[r²SCAN+rVV10] P63cm YInO3(10-10) on I-4 Cu2ZnGeTe4(100): work of separation = 0.653 J/m², shortest distance across = 1.96 Å, interface dipole = -0.896 eV
[r²SCAN+rVV10] Fm-3m Al(100) on R-3m B(11-20) (remark: this method failed a lab check: work of separation): work of separation = 2.66 J/m²
[r²SCAN+rVV10] film of Cmcm CrB(010) on F-43m AlSb(100) (remark: this method failed a lab check: work of separation): work of separation = 2.97 J/m²
[r²SCAN+rVV10] I4/mmm WSi2(001) on Pm-3m MgAu(100), fit 3: work of separation = 2.56 J/m², shortest distance across = 2.35 Å, contact potential = -0.234 eV